Simulation summary

Within SOGGA, Hf3BN2 [Immm] is found to have an atomic volume of 12 Å³/atom. Sc2CoPb [P4/mmm] was studied in MACE-MPA-0 (machine-learned potential), where its bulk modulus B_0 equals 74 GPa. Within rVV10, BiSb3S3 [R-3m] (+1% biaxial strain in the (0001) plane) is found to have an atomic volume of 28 Å³/atom. PbGeS2O8 [R-3m] was studied in HSE06, where its density equals 5.173 g/cc, its nearest-neighbor distance averaged over all atoms equals 1.644 Å, its a-axis length equals 5.370 Å, its c equals 18.20 Å and its average distance from the Pb site to its 14 nearest neighbors equals 2.985 Å. Within PET-OMat-S (machine-learned potential), ordered In0.75Ga0.125Al0.125N [P3m1] is found to have an elastic stiffness constant C44 of 57.63 GPa, a ν_H of 0.292, an empirical-model Hv of 9.629 GPa, a polycrystalline P-wave velocity of 5.856 km/s, an isotropic aggregate V_S of 3.173 km/s and a θ_D^el of 430.2 K. Within B3LYP, Cs2InBiBr6 [Fm-3m] (+2% biaxial strain in the (001) plane, other dimensions held) is found to have a calculated minimum vertical band gap of 2.080 eV. Within HSE06, ZrTe [P63/mmc] (on the lattice of TiTe) is found to have a calculated band gap E_g of 0.0 eV. Within vdW-DF-cx, SrTiIrAl [F-43m] is found to have a ν_H of 0.454.